Ca₃AlO (space group Pm-3m, no. 221), Ta on the Ca site (Ta_Ca), 1 out of 24 by r²SCAN+SOC (remark: doubtful) => substitution energy 2.4 eV
Co2PtNi3 (space group C2/m), neutral Pt-on-Co antisite (next to 6 Co and 6 Ni), 36-atom cell by PBEsol => density of states within about 0.4 eV of the Fermi level 1.238 states/eV per atom, spin polarisation near the Fermi level -58.69 %, net spin moment of the cell 33.47 μB, largest spin moment on one atom 1.834 μB
Cs₂KInBr₄ (space group I4/mmm, no. 139) by r²SCAN => hole mass (harmonic mean over directions) 0.641 m_e, shear modulus (Hill average) 5.87 GPa, Young's modulus (Hill average) 15.48 GPa, elastic constant C11 33.73 GPa, elastic constant C12 4.55 GPa, elastic constant C13 4.33 GPa
CaBi₂O₄(001) surface (space group C2/m, no. 12), thickness t = 12.2 Å by HSE03 => calculated smallest direct gap 3.182 eV
Ca₂Ir₃O₈ (space group R-3m, no. 166), Na on the Ca site (Na_Ca), 1 out of 4 by r²SCAN => lattice constant a 6.259 Å, lattice constant c 15.08 Å, mean distance from the doped site to its 6 nearest neighbours 2.400 Å, change in volume per atom -0.402 %
Nb3In (space group Pm-3n), Pd substituting for In, 1 in 8 by HISS => density of states within about 0.4 eV of the Fermi level 0.861 states/eV per atom
V5Au (space group Cmmm), Ag substituting for Au, 1 in 4 by PBEsol => density of states within about 0.4 eV of the Fermi level 1.025 states/eV per atom
K₂NaIrH₆(110) surface (space group Fm-3m, no. 225), thickness t = 11.3 Å by LDA (remark: doubtful: it includes the strain energy of another functional's geometry) => surface energy 0.5 J/m2
Ti₂FePtSb₂(110) surface (space group I-42d, no. 122), thickness t = 8.5 Å by vdW-DF3-opt2 => ionization energy 4.6 eV
Pt13Ag3 (space group Amm2), neutral Pt vacancy (site 6 of 7), 32-atom cell by r²SCAN => density of states within about 0.4 eV of the Fermi level 1.144 states/eV per atom
AgCu₃ (space group P4/mmm, no. 123), neutral vacant Cu site (Va_Cu) (next to 4 Ag and 8 Cu), in the copper-rich limit, using a cell of 32 atoms by HSE06 (remark: doubtful: it includes the strain energy of another functional's geometry) => defect formation energy 0.8 eV
Mg₃BN₃(110) surface (space group P4/mmm, no. 123), thickness t = 6.5 Å by BLYP => electron affinity 2.9 eV
Sc₃Cu (space group Pnma, no. 62) by PBEsol => calculated band gap 0.0 eV
MgHg2Zn2Te5 (space group I-4m2), (100) surface, 4.5 Å film by PBEsol => ionization energy 5.1 eV
PdIn₂ (space group I4/mcm, no. 140), neutral In-on-Pd antisite defect (In_Pd), in the palladium-rich limit, using a cell of 24 atoms by rSCAN (remark: doubtful: it includes the strain energy of another functional's geometry) => defect formation energy 2.5 eV
ordered Mg₀.₂Cd₀.₈Se₀.₂Te₀.₈(010) surface (space group Cm, no. 8), thickness t = 4.5 Å by LDA => electron affinity 3.6 eV
TeO₂(010) surface (space group Fdd2, no. 43), thickness t = 10.6 Å by r²SCAN+D4 => ionization energy 6.1 eV
ordered Cd₀.₅Zn₀.₅Te (space group R3m, no. 160), neutral Te self-interstitial (Teᵢ), biaxially strained by -3% in the (0001) plane ({111} in cubic notation), cell of 28 atoms by GLLB-SC => calculated widest gap near the Fermi level 1.468 eV, calculated gap between filled and empty levels 1.468 eV
ordered Hf₀.₈Zr₀.₂S₀.₈Se₁.₂ (space group Cm, no. 8), sheet, 2 monolayers by r²SCAN+D3(BJ) => ionization energy 6.1 eV
ordered In₀.₄Al₀.₆P(11-20) surface (space group R3m, no. 160), thickness t = 4.0 Å by PBEsol => calculated band gap 2.0 eV
NiSe(100) surface (space group P4₂/mnm, no. 136), thickness t = 9.6 Å by r²SCAN => density of states within about 0.2 eV of the Fermi level 0.988 states/eV per atom
NbMo2Se4Te2, neutral Te vacancy in a sheet, 27-atom cell by WC (remark: doubtful) => work function 5.2 eV
SnPtGe (space group F-43m, no. 216), Al on the Ge site (Al_Ge), 1 out of 8 by PET-OMAD-S (machine-learned potential) => substitution energy -0.8 eV
ordered Zr₀.₄Ti₀.₆C (space group Immm, no. 71) by r²SCAN => density of states within about 0.4 eV of the Fermi level 0.144 states/eV per atom